According to r2SCAN+rVV10, C4H10N4S2 (P2_1/c) has a first-neighbor distance r(H–N) of 1.03 angstrom, a first-neighbor distance r(C–H) of 1.09 angstrom, a first-neighbor distance r(C–N) of 1.18 angstrom and a first-neighbor distance r(C–S) of 1.62 angstrom.
At the r²SCAN level, Li2PdTeO6 (R3) shows an electron band mass of 4.60 m_0.
According to r²SCAN, PdPtCu3 (C2/m) has a perceptual lightness L* of 84, a CIELAB a* (+ red, − green) of 0.00, a CIE 1976 b* coordinate of 5 and a CIELAB chroma of 5.
According to r2SCAN + spin-orbit coupling, MgCo5Ga4 (P4/mmm) has a MAE per unit volume of 0.67 MJ/m³ and a magnetic anisotropy energy (MAE) of 0.10 meV per magnetic atom.
According to r²SCAN, La2Ag3Ga4Al (P-4m2) has an E_f of -0.48 eV atom⁻¹.
At the r²SCAN level, Hf4NiIr3 (I4/mmm) shows a bare Drude plasma energy of 4.75 eV, a lowest bare plasma energy over all polarisations of 4.33 eV, a lowest plasmon energy of 15.88 eV, a plasmonic quality factor −ε_1/ε_2 at 633 nm of 0.21, a solar absorptance at zero transmittance of 42 % and a luminous transmittance of a 10 nm thick film of 37 %.
At the r2SCAN+rVV10 level, SnHCl3 (P21/c) shows a mean Bader effective charge Q_B of Sn of 1.34 e, a mean Bader effective charge Q_B of H of 0.37 e and a mean Bader effective charge Q_B of Cl of -0.57 e.
According to r²SCAN, Ca3Rh2Ga4 (C2/m) has a perceptual lightness L* of 80, a CIELAB a* (+ red, − green) of -1, a CIE 1976 b* coordinate of 6 and a CIELAB chroma of 6.